According to DFT (PBEsol), arsenic-site tellurium in zinc-blende AlAs (F-43m) (1 in 16) (remark: doubtful) has a total spin moment per cell of 0.101 μB and a maximum local spin moment of 0.001 μB.
At the SevenNet-0 (machine-learned potential) level, the (0001) surface plane of MgSiO3 ilmenite (9.1 Å film) shows a surface formation energy of 1.0 J/m2.
According to DFT (PBEsol), the (100) surface plane of CaPd2Si2 (I4/mmm) (6.2 Å film) has a surface formation energy of 1.3 J/m2.
At the DFT (PBE) level, a neutral carbon interstitial in ordered TaW0.5Mo0.5P2 (Amm2) (24-atom cell) shows a D(E) averaged from about 0.4 eV below to about 0.4 eV above EF of 0.327 states/eV per atom.
According to PET-OMAD-S (machine-learned potential), the (11-20) surface plane of ordered In0.5Ga0.5Sb (P3m1) (6.7 Å film) has a surface formation energy of 0.4 J/m2.
According to SevenNet-l3i5 (machine-learned potential), TiVMnFe (P4mm) (remark: without LO-TO splitting) has a maximum zone-center phonon frequency (no LO-TO splitting) of 322 cm⁻¹.
According to SevenNet-0 (machine-learned potential), ordered PbHf0.5Zr0.5O3 (R3m) has a single-crystal elastic constant C44 of 38.37 GPa, a ν (Hill average) of 0.315, a polycrystalline longitudinal sound velocity of 4.675 km/s, an aggregate shear-wave velocity VS of 2.431 km/s and a Debye temperature from elastic constants of 328.7 K.
According to DFT (PBEsol), the (110) surface of Pt2CdZn (P4/mmm) (4.1 Å film) has a surface formation energy of 1.6 J/m2.